When orthorhombic barium manganese fluoride (space group Cmc2_1) is calculated with r2SCAN (remark: not the ground state), the net magnetization is 0.83 μ_B/atom.